Calculated properties

layered alpha-LiAlO2 (gap: G0W0, wavelength: 150, thickness: 500) was studied in G0W0 from r2SCAN, where its one-shot GW gap Eg to which the spectrum is adjusted equals 10.10 eV.